We ran HSEsol on Al2B2N3As in Imm2 and found that its theoretical band gap is 2.00 eV.

We ran HSEsol on CrMnSb2O8 in Cmmm, No. 65 and found that its theoretical band gap is 1.86 eV.

When K2Sn4SeS7 in P1 is calculated with r²SCAN, the theoretical band gap is 2.04 eV.

When Pb5Se4Te in R3m, No. 160 is calculated with r²SCAN, the theoretical band gap is 1.24 eV.

When AsS2 in P42nm, No. 102 is calculated with HSEsol, the theoretical band gap is 0.00 eV.

We ran GGA-PBEsol on URhIn in P-62m, No. 189 (+1.5% equibiaxial strain in (0001)) and found that its theoretical band gap is 0.00 eV.

We ran GGA-PBEsol on Fe2CoPt3Ni2 in R3m and found that its theoretical band gap is 0.00 eV.

When NbIr in P4/mmm (-2% uniaxial strain along [001]) is calculated with GW (G₀W₀@PBEsol), the theoretical band gap is 0.00 eV. In the lab, unstrained NbIr (phase not stated) shows a band gap of 0 eV (a metal, no gap).

When SrNbPS2 in P4/mmm, No. 123 is calculated with HSE, the theoretical band gap is 0.00 eV.

When Ca4GeTe2S3 in C2, No. 5 (ε_[100] = -2.4%, uniaxial) is calculated with HSE, the theoretical band gap is 2.47 eV.

We ran GGA-PBEsol on simple hexagonal Ge and found that its theoretical band gap is 0.00 eV.

When SrTiO3 in I4/m, No. 87 (+1% equibiaxial strain in (001)) is calculated with GGA-PBEsol, the theoretical band gap is 3.02 eV. Measurements on unstrained SrTiO3 (perovskite, Pm-3m) find a band gap of 3.1 eV (indirect).